First-principles data

Compound & Space group & System & Theory & Remark & Principal ¹⁴N hyperfine value (smallest in size) [MHz] & Principal ¹⁴N hyperfine value (middle in size) [MHz] & Principal ¹⁴N hyperfine value (largest in size) [MHz] & Core-polarization part of the isotropic ¹⁴N hyperfine coupling [MHz] \\
\hline
beta-Si3N4 & P63/m & Sn on Si's site, charge -1, spin 1/2, about Cs symmetry, nucleus: N with 2 Si at 1.68 Å and 1 Sn at 2.03 Å, 2.03 Å from the atom with the most spin & HSE06 hybrid DFT & this charge is never the stable one & 46.9 & 47.1 & 72.5 & -7.78 \\
wurtzite AlN & P63mc & As on Al's site, charge -3, spin 1/2, about C1 symmetry, nucleus: N with 4 Al at 1.86 to 1.94 Å, 3.17 Å from the atom with the most spin & HSE06 hybrid DFT & this charge is never the stable one & 17.4 & 17.5 & 23.1 & -1.46 \\